HISS run on near-interface arsenic vacancy at the Al2O3/In0.5Ga0.5As(001) interface with cation termination, 4.9 Å into the In0.5Ga0.5As from interface 1, the upper cation-terminated (001) face of In0.5Ga0.5As against Al2O3, at a site bonded to 2 Ga + 2 In (remark: one site in one model; one charge is only metastable; includes a wider rearrangement of the stack; the same calculation in HSE06 missed its lab check) finished: +1/-1 CTL relative to the In0.5Ga0.5As VBM = 1.04 eV, -1/-2 CTL relative to the In0.5Ga0.5As VBM = 1.40 eV